Simulation summary

We ran PET-MAD (a learned potential) on O on the Pt(111)-supported Ti monolayer with an interlayer of Ir (slab strained by +0.6%) and found that its energy of adsorption of oxygen at 1/4 ML surface coverage is -6.95 eV, its adsorption energy of oxygen on increasing the coverage from 1/4 to 1/2 ML is -6.70 eV, its differential O adsorption energy from 1/2 to 1 ML is -6.01 eV and its ω⊥ of adsorbed O at θ = 1/4 ML is 513 cm-1.